Pt-site Pb (Pb$_\text{Pt}$) (site 1 of 2) in D0c Pt$_{3}$Al (1 in 24) was studied in r2SCAN+SOC, where its electronic density of states near the Fermi level (within about 0.4 eV) equals 0.412 states/eV per atom.
Within GGA-PBEsol, a neutral vacant vanadium site (Va$_\text{V}$) (site 2 of 2) in V$_{2}$CrGaO$_{6}$ (No. 146) (40-atom cell) is found to have an electronic density of states near the Fermi level (within about 0.4 eV) of 0.416 states/eV per atom, a spin polarisation near the Fermi level of -94.40 %, a net spin magnetic moment per cell of 1 μB and a largest on-site spin moment of 2.247 μB.
Within GGA-PBEsol, Y-site Bi (Bi$_\text{Y}$) (12-fold site) in YSi$_{3}$ (No. 139) (1 in 8) is found to have an electronic density of states near the Fermi level (within about 0.4 eV) of 0.392 states/eV per atom.
A neutral Pt-on-Si antisite (Pt$_\text{Si}$) (site 1 of 3) in Y$_{2}$CrPt$_{3}$Si$_{4}$ (No. 115) (30-atom cell) was studied in r2SCAN+rVV10, where its electronic density of states near the Fermi level (within about 0.4 eV) equals 0.390 states/eV per atom, its spin polarisation near the Fermi level equals -1.41 %, its net spin magnetic moment per cell equals 8.503 μB and its largest on-site spin moment equals 2.834 μB.
Within HSE, H substituting for O (4-fold site) in CaCu2O3 (Pmmn) (8.33% H) is found to have an electronic density of states near the Fermi level (within about 0.4 eV) of 0.178 states/eV per atom.
C-site O (O$_\text{C}$) in ZrTaAlC (No. 186) (5.56% O) was studied in HSE12s, where its electronic density of states near the Fermi level (within about 0.4 eV) equals 0.274 states/eV per atom.
Within HISS, La2Ni3AlGe4 (P-4m2) is found to have an electronic density of states near the Fermi level (within about 0.4 eV) of 0.280 states/eV per atom.
Within HSE, a neutral Ba vacancy in BaInP (P4/nmm) (24-atom cell) is found to have an electronic density of states near the Fermi level (within about 0.4 eV) of 0.331 states/eV per atom.
Within LDA, Ga$_{8}$TaTe$_{7}$ (No. 12) (close pair) is found to have an electronic density of states near the Fermi level (within about 0.4 eV) of 0.250 states/eV per atom.
Within r²SCAN, TiMoAlN (No. 186) is found to have an electronic density of states near the Fermi level (within about 0.4 eV) of 0.559 states/eV per atom.
Within GGA-PBEsol, Hf$_{3}$C$_{2}$Sn MAX phase is found to have an electronic density of states near the Fermi level (within about 0.4 eV) of 0.243 states/eV per atom.
Within r2SCAN+SOC, C substituting for N (next to 4 Ti and 2 Zr) in HfZr2Ti3N6 (P2/m) (1 in 12) is found to have an electronic density of states near the Fermi level (within about 0.4 eV) of 0.390 states/eV per atom.
Within GGA-PBEsol, Zr-site Sc (Sc$_\text{Zr}$) (site 2 of 4) in Zr$_{4}$V$_{3}$N$_{7}$ (No. 160) (8.33% Sc) (remark: doubtful: the cells may differ in a second way, such as a distortion that only some of them made, so their differences needn't come from the stated change) is found to have an electronic density of states near the Fermi level (within about 0.4 eV) of 0.536 states/eV per atom.
Mo-site Fe (Fe$_\text{Mo}$) in MoNi$_{2}$Si$_{3}$ (No. 26) (1 in 4) was studied in HSE, where its electronic density of states near the Fermi level (within about 0.4 eV) equals 0.176 states/eV per atom, its spin polarisation near the Fermi level equals 9.93 %, its net spin magnetic moment per cell equals 2.466 μB and its largest on-site spin moment equals 2.573 μB.
Within r2SCAN+SOC, neutral H in an interstitial position (H$_\text{i}$) in Pt$_{8}$Cu (No. 139) (27-atom cell) is found to have an electronic density of states near the Fermi level (within about 0.4 eV) of 1.046 states/eV per atom.
Within r²SCAN, Hf$_{7}$TiMo$_{6}$ (No. 6) is found to have an electronic density of states near the Fermi level (within about 0.4 eV) of 1.111 states/eV per atom and a mixing energy relative to Ti$_{4}$Mo$_{3}$ and Hf$_{4}$Mo$_{3}$ in the R$\bar{3}$m structure of 6.188 meV atom⁻¹.
Within OFR2, Cd substituting for Al in MnAl12 (Im-3) (1 in 24) is found to have an electronic density of states near the Fermi level (within about 0.4 eV) of 0.322 states/eV per atom.
Within r²SCAN, Hf$_{2}$Zr$_{5}$MoC$_{4}$N$_{4}$ (No. 8) (far pair) is found to have an electronic density of states near the Fermi level (within about 0.4 eV) of 0.270 states/eV per atom.
Mn$_{3}$Al$_{9}$Ga (No. 9) (far pair) was studied in r2SCAN+rVV10, where its electronic density of states near the Fermi level (within about 0.4 eV) equals 0.395 states/eV per atom, its spin polarisation near the Fermi level equals -14.54 %, its net spin magnetic moment per cell equals 10.8 μB and its largest on-site spin moment equals 2.172 μB.
Mg$_{2}$In$_{9}$Ga (No. 123) was studied in OFR2, where its electronic density of states near the Fermi level (within about 0.4 eV) equals 0.464 states/eV per atom.
Within r²SCAN, a neutral Sn vacancy in V6SnGe (Pm-3) (32-atom cell) is found to have an electronic density of states near the Fermi level (within about 0.4 eV) of 1.289 states/eV per atom.
Within WC, Ta-site Y (Y$_\text{Ta}$) in hexagonal ditantalum nitride (No. 162) (1 in 18) is found to have an electronic density of states near the Fermi level (within about 0.4 eV) of 0.309 states/eV per atom.
A neutral Ga-on-Si antisite (Ga$_\text{Si}$) in Sc$_{5}$Ga$_{2}$Si (No. 69) (32-atom cell) was studied in r²SCAN, where its electronic density of states near the Fermi level (within about 0.4 eV) equals 0.955 states/eV per atom.
Within HSE12, Ag$_{3}$CuIn (No. 62) is found to have an electronic density of states near the Fermi level (within about 0.4 eV) of 0.219 states/eV per atom.
Within HSEsol, TaVPd$_{6}$ (No. 123) is found to have an electronic density of states near the Fermi level (within about 0.4 eV) of 0.208 states/eV per atom and a largest on-site spin moment of 2.200 μB.
Within GGA-PBEsol, Al-site Si (Si$_\text{Al}$) in CaScAu$_{4}$Al$_{2}$ (No. 166) (1 in 8) is found to have an electronic density of states near the Fermi level (within about 0.4 eV) of 0.392 states/eV per atom.
ZrCo$_{5}$ (No. 216) was studied in LDA, where its electronic density of states near the Fermi level (within about 0.4 eV) equals 1.466 states/eV per atom, its spin polarisation near the Fermi level equals -67.26 % and its largest on-site spin moment equals 1.651 μB.
Fe substituting for Mn (site 1 of 2) in WMn2 (P63/mmc) (1 in 24) was studied in SOGGA, where its electronic density of states near the Fermi level (within about 0.4 eV) equals 1.218 states/eV per atom.
Nb$_{5}$Tl (No. 65) was studied in r2SCAN-L, where its electronic density of states near the Fermi level (within about 0.4 eV) equals 0.854 states/eV per atom.
Ti$_{3}$ZnO (No. 63) was studied in r2SCAN+D3(BJ), where its electronic density of states near the Fermi level (within about 0.4 eV) equals 0.649 states/eV per atom.
Within HSE, Co-site Cu (Cu$_\text{Co}$) in Ru$_{3}$CoAl$_{4}$ (No. 123) (1 in 4) is found to have an electronic density of states near the Fermi level (within about 0.4 eV) of 0.445 states/eV per atom.
Within vdW-DF3-opt2, NbWS$_{4}$ (No. 160) is found to have an electronic density of states near the Fermi level (within about 0.4 eV) of 0.368 states/eV per atom.